DFT results

Task: estimate the r²SCAN result for an O atom (neighbours Zn at 1.97 Å (which has 3 O), Zn at 2.11 Å (3 O), In at 2.15 Å (5 O), In at 2.16 Å (5 O); 2.72 Å from the defect) at an O vacancy holding one H (charge +1; as H on metal; the missing O was bonded to 1 In and 3 Zn; nearest metals Zn at 1.9 Å, In at 1.9 Å, Zn at 2.0 Å, Zn at 3.1 Å and Zn at 3.2 Å) in low-density a-InGaZnO4 model with ρ = 4.75 g·cm⁻³ (remark: not checked against measurements; a learned potential made the glass; without the cell's charged background, about 0.2 eV higher per unit of positive charge; with the core hole its sign may differ).
Answer: initial-state contribution to the O 1s binding energy shift from the average over O atoms in the defect-free film 0.29 eV and initial-state chemical shift of the O 1s XPS binding energy from the same atom's defect-free value 0.32 eV